Computed values

Calculations on diffusion of the Ge interstitial or interstitialcy along the Σ5 (310)[001] symmetric tilt grain boundary in diamond-cubic Si (charge 0) with r2SCAN (remark: not checked against measurements) yield a migration barrier (along [001]) of 0.84 eV, a migration barrier (along [1-30]) of 0.64 eV, a migration barrier in the easiest direction minus the bulk's of 0.19 eV and a migration barrier in the easiest direction minus the bulk's, plus the segregation energy of -1.24 eV.

With HSE06, we obtain for As_{i} in sinoite (Si2N2O) (in the lowest-energy configuration along its migration path) (remark: a rival form or path lies close; not checked against measurements) a relaxation volume (charge -1, Fermi level at the valence band top) of 11.1 Å³ and a relaxation volume (charge -1, Fermi level at the conduction band bottom) of 1.8 Å³.

Calculations on gaseous GaBr2(PMe3) (name: dibromo(trimethylphosphine)gallium) with ωB97M-V//ωB97X-D3(BJ) (remark: not checked against measurements) yield an adiabatic electron affinity of 2.39 eV.

With CCSD(T) with measured sublimation enthalpies, we obtain for the reaction Ru(CH2CHCHCH2)(PhEt)(g) + H2(g) → Ru(s) + PhEt(g) + 2 C2H4(g) (PhEt: ethylbenzene) a reaction enthalpy at 298 K of -0.64 eV.

Calculations on HBr adsorbed on the hydroxylated (0001) surface of α-Al2O3, with 15.3 bridging OH groups per nm² (coverage 0.73 per nm², reacted: split into Br (unbound) and H (on O), 1 Br-H bond opened) with r2SCAN+rVV10 (remark: not checked against measurements; other products may be lower) yield a reactive adsorption energy from the gas (negative if exothermic) of -1.19 eV.

Calculations on Ta (Im-3m) (under uniaxial tension along [111], all other stress components relaxed) with RPBE yield a true tensile stress (at 1% tensile strain) of 1.90 GPa, a true tensile stress (at 2.5% tensile strain) of 4.70 GPa, a true tensile stress (at 5% tensile strain) of 8.78 GPa, a true tensile stress (at 7.5% tensile strain) of 11.3 GPa, a true tensile stress (at 8.8% tensile strain) of 11.7 GPa and a true tensile stress (at 9.4% tensile strain) of 11.7 GPa.

With scalar-relativistic Hartree-Fock, we obtain for a pair of neutral Be and Sn atoms in vacuum (lowest-lying state found, central collision (b = 0), energy in the centre-of-mass frame) (remark: not checked against measurements) a distance of closest approach (at 1 eV) of 1.895 Å, a distance of closest approach (at 3 eV) of 1.714 Å, a distance of closest approach (at 10 eV) of 1.425 Å, a distance of closest approach (at 30 eV) of 1.106 Å, a distance of closest approach (at 100 eV) of 0.808 Å and a distance of closest approach (at 300 eV) of 0.585 Å.

With vdW-DF2, we obtain for SiCl2/Rh(111), clean surface (adsorbed without dissociation, 1.01/nm²) (remark: at best metastable, as a reacted form is lower in r2SCAN+rVV10) a shortest bond from adsorbate Si to surface Rh of 2.33 Å.

With HSE06-D3(BJ) on r2SCAN+rVV10 geometries, we obtain for the intermediate structure of parallel bilayer WSe2 halfway between the AbA BcB and AbA CaC configurations (strain: -4% biaxial, stacking order: bottom → top, anions: uppercase) (remark: not checked against measurements; sensitive to the layer spacing, which this method didn't relax) an energy relative to AbA BcB stacking of 27.28 meV per unit cell.

Calculations on the gas-phase ion-pair formation e⁻ + Ti(SH) → Ti⁺ + SH⁻ + e⁻ with B2GP-PLYP-D3(BJ)//ωB97X-D3(BJ) (remark: not checked against measurements) yield a thermochemical threshold energy at 0 K of 7.68 eV.

With TASK on r2SCAN geometries, we obtain for S-substituted GaAs (F-43m, 3.7% S occupancy on the As site, 8.1×10²⁰ cm⁻³) (periodically repeated neutral dopants, lattice constants fixed at the undoped r2SCAN values, no SOC) (remark: the same calculation in HSE06 missed its lab check; the sampled k-points may miss some valleys) a rise of the absorption edge (undoped host with as many electrons in jellium) of 0.741 eV, an optical effective mass (undoped host with as many electrons in jellium) of 0.213 m_e and a unscreened plasma energy (undoped host with as many electrons in jellium) of 2.29 eV.

Calculations on F_{i} in Ni (Fm-3m) (FM order, HF/H2 atmosphere with 1 bar of each gas, with compound formation suppressed) with RPBE (remark: not checked against measurements) yield a log10 of the solubility in F atoms per host atom (100 °C) of -63.0, a log10 of the solubility in F atoms per host atom (400 °C) of -37.0 and a log10 of the solubility in F atoms per host atom (800 °C) of -24.8.

With binary-encounter-Bethe (BEB) theory on Hartree-Fock orbitals with an ωB97M-V threshold, we obtain for gaseous TaCl2Br2 (name: dibromodichlorotantalum) (remark: not checked against measurements; Hartree-Fock's electronic state may differ from DFT's) an electron-impact ionization rate coefficient (Maxwellian electrons, kT = 2 eV) of 4.9e-16 m³/s, an electron-impact ionization rate coefficient (Maxwellian electrons, kT = 3 eV) of 3.7e-15 m³/s, an electron-impact ionization rate coefficient (Maxwellian electrons, kT = 5 eV) of 2.4e-14 m³/s and an electron-impact ionization rate coefficient (Maxwellian electrons, kT = 10 eV) of 1.3e-13 m³/s.

Calculations on a free-standing 0.84 nm diameter [100] nanowire of Ir (Fm-3m) (15 atoms per unit cell) with PBEsol on rescaled r2SCAN geometries (remark: not checked against measurements; the relaxation wasn't fully converged) yield an excess energy over the bulk crystal (0 K) of 1.588 eV/atom and an excess energy per nominal surface area (0 K) of 3.78 J/m².

Calculations on gadolinium and titanium co-doped monoclinic HfO2 (P21/c) on 6.25% and 3.12% of cation sites respectively, with 1.56% of O sites vacant for charge compensation (stress-free, Hf29Gd2TiO63 SQS supercell, one configuration) with LDA (remark: not checked against measurements) yield an energy relative to the polar Pca21 phase of -41.7 meV per formula unit.

Calculations on a pair of neutral H and W atoms in vacuum (lowest-lying state found, central collision (b = 0), energy in the centre-of-mass frame) with scalar-relativistic r2SCAN (remark: not checked against measurements) yield a distance of closest approach (at 300 eV) of 0.3688 Å, a distance of closest approach (at 1000 eV) of 0.2224 Å and a distance of closest approach (at 3000 eV) of 0.1287 Å.